* CCCCC* dissociation into CCCC* and C* on the Al/Rh-terminated RhAl(110) surface: r2SCAN+rVV10//rev-vdW-DF2 (remark: not checked against measurements) reaction energy at infinite separation of the adsorbed species 0.80 eV
* gas-phase reaction Si(OCH3)3(CH2CH2CH3) + Si(OH)(NH2)3 → Si(NH2)3(OSi(OCH3)2(CH2CH2CH3)) + CH3OH, second reactant: a molecular model of a silanol on nitride; surface modeled: silicon nitride: transition-state theory with Eckart tunneling on PBE0-D3(BJ)//ωB97X-D3(BJ) (remark: not checked against measurements) log₁₀ of the rate coefficient in cm³ molecule⁻¹ s⁻¹ at 100 °C in the high-pressure limit -27.3, log₁₀ of the rate coefficient in cm³ molecule⁻¹ s⁻¹ at 200 °C in the high-pressure limit -25.3, log₁₀ of the rate coefficient in cm³ molecule⁻¹ s⁻¹ at 300 °C in the high-pressure limit -23.9, log₁₀ of the rate coefficient in cm³ molecule⁻¹ s⁻¹ at 400 °C in the high-pressure limit -22.9
* amorphous In-Zn-O with In:Zn = 1:1, O atom (bonded to 3 In and 1 Zn; 2.83 Å from the defect) at an O vacancy holding one H (charge +1; as H on metal; the missing O was bonded to 4 In; nearest metals In at 2.1 Å, In at 2.1 Å, In at 2.4 Å, In at 2.5 Å and In at 3.6 Å): DFT (r2SCAN) (remark: such values missed their lab check; a learned potential made the glass) C_Q (e²qQ/h) of ¹⁷O 1.90 MHz, quadrupole asymmetry parameter η 0.68
* gaseous Mg(iPr)Cl, name: chloro(isopropyl)magnesium: ωB97X-D3(BJ) center–ligand internuclear distance R(Mg–C) 2.088 Å, magnesium–chlorine distance 2.193 Å, C–Mg–Cl angle 179 °
* InAs (F-43m) with C on 3.7% of the As sites (6.6×10²⁰ cm⁻³), periodic array of neutral dopants, at the undoped r2SCAN+rVV10 lattice, no spin-orbit coupling: LAK on r2SCAN geometries (remark: not checked against measurements) Fermi energy measured down from the top of the valence band in the dopant-free host with as many holes and a uniform neutralizing background 0.195 eV
* the reaction SiFN(CH3)2* → N(CH3)2* + SiF* on Ni/Si-terminated NiSi(111): optB88-vdW//rev-vdW-DF2 (remark: the same calculation in rev-vdW-DF2 missed its lab check; the surface itself rearranges) activation barrier relative to the adsorbed reactant 0.54 eV
* free-standing slab model of the anatase (I41/amd) TiO2 (110) surface containing 6 cation layers, clean surface: r2SCAN+rVV10 (remark: not checked against measurements) cation layer 1–2 spacing (surface layer = 1, avg. of both sides) 0.744 Å, cation layer 2–3 spacing (surface layer = 1, avg. of both sides) 1.752 Å, cation layer 3–4 spacing (surface layer = 1, avg. of both sides) 0.990 Å
* rutile TiO2 with 2 Al for Ti and 1 O vacancy in 16 formula units, one quasi-random cell, stress-free, space group Cm, the ideal rutile cell's axes a ≤ b: DFT-PBEsol (remark: the same calculation in PBEsol on the r2SCAN+rVV10 structure missed its lab check) aa component of the electronic dielectric tensor 6.28, clamped-ion permittivity along the b axis 6.28, ε_∞ along c 7.46
* reaction RuCp2(g) + 20 H2O(g) → Ru(s) + 10 CO2(g) + 25 H2(g): optB88-vdW//rev-vdW-DF2 (remark: this method missed its lab check, putting depositions too far uphill) electronic reaction energy ΔE_r 6.74 eV, thermodynamic driving force as ΔG of reaction at 200 °C, each gas at 1 bar -4.61 eV, thermodynamic driving force as ΔG of reaction at 300 °C, each gas at 1 bar -6.07 eV, thermodynamic driving force as ΔG of reaction at 400 °C, each gas at 1 bar -7.61 eV
* am-Ga2O3, O atom (bonded to 3 Ga; 3.31 Å from the defect) (the higher in shift of 2 such) at an O vacancy holding one H (charge -1; as H on metal; the missing O was bonded to 3 Ga; nearest metals Ga at 1.7 Å, Ga at 1.9 Å, Ga at 2.3 Å, Ga at 3.4 Å and Ga at 3.6 Å): DFT (r2SCAN) (remark: not checked against measurements; a learned potential made the glass; metals trap two of the electrons, and in HSE06 such forms are almost never as stable as charge +1; without the cell's charged background, about 0.2 eV higher per unit of positive charge; with the core hole its sign may differ) initial-state chemical shift of the O 1s binding energy from its mean in the defect-free film 0.13 eV, O 1s binding energy shift without final-state effects, relative to the same atom in the absence of the defect -0.12 eV
* Si vacancy with added 4 H near the interface of SiO2 on Si(001) (model 3), z = 3.4 Å into Si, with z = 0 at interface 1: DFT (r2SCAN) (remark: one site in one model; a nearby site is lower; a lower state of another sort isn't counted; includes a wider rearrangement of the stack; not checked against measurements) energy change on passivation, with atoms exchanged with H2 molecules and the Fermi level at the centre of the silicon band gap (negative if energy is released) -2.75 eV
* rearranged form of bare C54-TiSi2(001), after adsorbing 7.7 H per nm², removal of one surface atom as SiH4(g), surface area of 1.57 nm² per cell: r2SCAN+rVV10 (remark: not checked against measurements; a rebuilt layer, which a real surface needn't reach; an upper bound) removal energy of the most easily removed site found, with surface species providing any ligands 1.88 eV
* gas-phase reaction Ti(nPr)4 → TiH(nPr)3 + propene: transition-state theory on CCSD(T)//ωB97M-V (remark: not checked against measurements; the saddle lies below the separated products) common logarithm of the unimolecular rate coefficient in the high-pressure limit (s⁻¹), 200 °C -0.1, common logarithm of the unimolecular rate coefficient in the high-pressure limit (s⁻¹), 300 °C 2.1, common logarithm of the unimolecular rate coefficient in the high-pressure limit (s⁻¹), 400 °C 3.7
* reaction HMe-amd* → Me-amd* + H* on Al/Sc-terminated Al3Sc(111), HMe-amd: N,N'-dimethylacetamidine, Me-amd: N,N'-dimethylacetamidinate: r2SCAN+rVV10//rev-vdW-DF2 (remark: the same calculation in rev-vdW-DF2 missed its lab check) activation barrier relative to the adsorbed reactant 0.81 eV, apparent activation energy relative to the gas-phase reactant -1.03 eV
* gas-phase dissociative ionization e⁻ + RuMe4 → RuMe3⁺ + CH3 + 2 e⁻: B2GP-PLYP-D3(BJ)//ωB97X-D3(BJ) (remark: not checked against measurements) thermochemical onset at 0 K 10.03 eV
* Cu in place of one Pd atom 1.9 Å below the Pd(100) surface: rev-vdW-DF2 (remark: this method missed its lab check on pure metals) E_sub (Cu replacing Pd, solid Cu and Pd as references) -0.28 eV, energy of the impurity at this site relative to the same kind of site 3.9 Å deep (negative means more stable here) -0.03 eV
* an O vacancy in amorphous In-Ga oxide (In:Ga = 1:1), 180-atom sample no. 4: HSE06 + transition-state theory with r2SCAN prefactors (remark: a learned potential made the glass; not checked against measurements; corrected for the glass's own relaxation) log₁₀ D_eff (cm² s⁻¹) at 100 °C, accounting for trapping in charge state 0, with the Fermi level at the conduction-band minimum -22.3, log₁₀ D_eff (cm² s⁻¹) at 200 °C, accounting for trapping in charge state 0, with the Fermi level at the conduction-band minimum -17.8, log₁₀ D_eff (cm² s⁻¹) at 300 °C, accounting for trapping in charge state 0, with the Fermi level at the conduction-band minimum -14.9, log₁₀ D_eff (cm² s⁻¹) at 400 °C, accounting for trapping in charge state 0, with the Fermi level at the conduction-band minimum -12.9
* pristine (110) facet of W, ordered monolayer of the phosphonic acid C10H6F17O3P (R-PO(OH)2 → RPO3* + H2, R = 1H,1H,2H,2H-perfluorodecyl), 1-molecule cell, 3.54 molecules/nm²: optB88-vdW on rev-vdW-DF2 geometries (remark: not checked against measurements) reaction energy per molecule relative to the uncoated surface and gas-phase molecules (negative = favorable) -4.57 eV
* IrH(CO)2* fragmentation step giving IrH(CO)* + CO* on an Ir(111) slab: harmonic transition-state theory on rev-vdW-DF2 (remark: this method missed its lab check on barriers) log10 k_fwd (s⁻¹) at 200 °C 9.9, log10 k_fwd (s⁻¹) at 300 °C 10.4, log10 k_fwd (s⁻¹) at 400 °C 10.7, log10 of the reverse rate coefficient in s⁻¹ per surface site at 300 °C, for unit coverages of the reacting species 9.2
* Y (P63/mmc), slip by 1/3[-12-10] on (10-10): PBEsol on r2SCAN geometries (remark: not checked against measurements) γ_usf with in-plane atomic positions held fixed and relaxation along the plane normal 181 mJ/m²
* Be-doped GaAs (F-43m, 8.1×10²⁰ cm⁻³, 3.7% of Ga sites substituted), neutral dopants on a regular lattice, r2SCAN cell of the dopant-free crystal: DFT (r2SCAN) (remark: the same calculation in HSE06 missed its lab check) change in m_opt with SOC relative to without SOC (undoped host, RBA, matched hole density) 23 %
* HfCoAs (Pnma), r2SCAN structure, axes b < a < c: r2SCAN with spin–orbit coupling + Boltzmann transport with a constant mean free path (remark: the same calculation in r2SCAN missed its lab check; its Fermi surface is small, so slight doping could change this greatly) ordinary Hall coefficient R_0 at 295 K in a weak field parallel to a (negative for electron-like carriers) -272 ×10⁻¹⁰ m³/C, ordinary low-field Hall coefficient R_H for B ∥ b at 295 K (negative for electrons) -5.25 ×10⁻¹⁰ m³/C, low-field ordinary Hall coefficient R_H at 295 K for B ∥ c 192 ×10⁻¹⁰ m³/C, orientation-averaged normal Hall coefficient at 295 K (low field, negative for n-type conduction) -28.2 ×10⁻¹⁰ m³/C
* amorphous InGaZnO4, O atom (neighbours Zn at 1.96 Å (which has 4 O), Zn at 2.03 Å (4 O), In at 2.19 Å (6 O), In at 2.23 Å (6 O); 2.58 Å from the defect) at an O vacancy (charge +2; the missing O was bonded to 1 Ga and 2 Zn; nearest metals Zn at 2.2 Å, Ga at 2.5 Å, Zn at 2.8 Å, Ga at 3.1 Å and Ga at 3.5 Å), 1 eV broadening, energy scale calibrated to ZnO's measured peak: r2SCAN with half a core hole (remark: such values missed their lab check; a learned potential made the glass) O K-edge absorption onset at a cross section of 0.25 Mb 531.66 eV, O K-edge absorption centroid position in the 528–548 eV window 538.64 eV, 1st peak energy in O K-XANES (of 3 peaks) 533.9 eV, position of the 2nd of 3 oxygen K-edge absorption peaks 538.2 eV, energy position of peak 3 of 3 in the O K-edge absorption spectrum 542.3 eV
* bilayer of H-WSTe (S-W-Te from the bottom) on MoSe2 sliding from AbA BcB to AbA CaC stacking, stacking sequence read from the bottom up, capital letters denote anions, lattice-matched by strain: HSE06-D3(BJ) on r2SCAN+rVV10 geometries (remark: not checked against measurements) change in the electrostatic potential step (top vacuum minus bottom vacuum) 120.6 mV, half the magnitude of the change in 2D out-of-plane polarization on switching 0.534 pC/m
* SiBCN glass (H atomic fraction 8%, model stoichiometry Si28B24N54C8H10), reaction B-N + H2O → B-OH + H-N of one molecule with one B-N bond, at one 1.44 Å bond picked for a low product, with the attacked B bonded to 2 N and 1 C, and the leaving N to 1 H and 2 B at angles of 104° and 114° to the bond: transition-state theory on r2SCAN+rVV10 (remark: not checked against measurements; the glass is a bond-switching model; no tunnelling or back reaction) log10 of the pre-exponential factor in s⁻¹ at 25 °C, including the zero-point contribution 14.1, log10 of the pre-exponential factor in s⁻¹ at 400 °C, including the zero-point contribution 13.2, log10 of the pre-exponential factor in s⁻¹ at 900 °C, including the zero-point contribution 13.0
* polar Pca2₁ HfO2 with anion-site N at 6.25% and charge-compensating O vacancies at 3.12% of the O sites, fully relaxed (zero stress), Hf32O58N4 supercell, single ferroelectric domain, Voigt axes 1 ∥ long lattice vector and 3 ∥ P counted from fluorite: DFT-PBEsol (remark: not checked against measurements) 33 component of the piezoelectric stress tensor e -0.45 C/m2, 31 component of the piezoelectric stress tensor e -0.48 C/m2, 32 component of the piezoelectric stress tensor e -0.89 C/m2, 15 component of the piezoelectric stress tensor e -0.06 C/m2, 24 component of the piezoelectric stress tensor e 0.96 C/m2
* Si-I, pair made of substitutional B and an interstitial Cr atom, charge +1, spin 2, about Cs symmetry, nucleus: Si with 4 Si at 2.35 to 2.36 Å, 4.81 Å from the atom with the most spin, mean of 3 alike: r2SCAN on HSE06 geometries (remark: the isotropic part lacks core polarization) Fermi-contact hyperfine coupling a for silicon-29 -6.28 MHz, ²⁹Si anisotropic HFCC A_aniso (A∥ = A_iso + 2A_aniso) -0.62 MHz
* normal Al-O bond near the interface of a-Al2O3 on a-InGaZn4O7, 0.9 Å into the amorphous Al2O3 from interface 1, total charge 0, reaction: Al-O + H2 → Al-H + H-O: HISS (remark: one path at one site in one model; the reactants have a lower arrangement; not checked against measurements) energy of the initial state with respect to the neutral site plus free H2 1.07 eV
* freestanding (010)-oriented antipolar Pbca HfO2 thin film with a thickness of 6 cation layers, indices for (a, b, c) = (10.0, 5.2, 5.0) Å, 2 H2O(ads) per 50 Å² on each side: r2SCAN+rVV10 (remark: the same calculation in HSE06 missed its lab check; sensitive to the arrangement of H; the k-mesh can miss a band edge) depth of the bulk valence band maximum below the average of the two surface vacuum levels 7.21 eV
* ordered Hf0.5Zr0.5O2 (No. 7), La replacing Hf, polar orthorhombic phase, Hf and Zr in alternate (001) planes, charge 0, spin 1/2, about C1 symmetry, nucleus: Hf with 7 O at 2.09 to 2.20 Å, 2.13 Å from the atom with the most spin: r2SCAN on HSE06 geometries (remark: a lower, rearranged state exists; the defect's images may have set the spin's place; the isotropic part lacks core polarization) Hf-177 isotropic HFCC -16.2 MHz, axial hyperfine constant b of hafnium-177 with A∥ = a + 2b -0.47 MHz
* wurtzite-structure Ga0.75Sc0.25N with 25% of its cation sites occupied by Al, zero stress, single Ga24Sc12Al12N48 SQS, monodomain state: r2SCAN+rVV10 (remark: this method missed its lab check) piezoelectric tensor component d33 10.5 pm/V, piezoelectric tensor component d31 -4.1 pm/V, piezoelectric tensor component d15 -3.1 pm/V, d33,f (clamped film, along c) 6.66 pm/V
* a-Al2O3 slab with 7.2 surface OH per nm², reaction C4H12NOSi* + H2O → C4H13NOSi + OH* at a full inhibitor layer of bis(dimethylamino)dimethylsilane (bound by SiMe2(NMe2)2 + H* → SiC4H12N* + C2H7N; 1.8 per nm²), A = 1.11 nm² per cell: r2SCAN+rVV10 (remark: one patch of a glass that a learned potential made; the slab has a lower form) r(O–Al) for the bond formed, product structure 1.79 Å